r2SCAN+DMFT at 600 K with J = 1.2 eV and a fixed double counting, paramagnetic, with an assumed rate for phonons predicts that Mn3SbN in P-4m2, no. 115 (j: 1.2, double counting: fixed, bands: r2scan, kelvin: 600) (remark: sensitive to the assumed scattering) has a Seebeck coefficient S of the paramagnetic phase at T = 600 K from DMFT of 9 μV K⁻¹.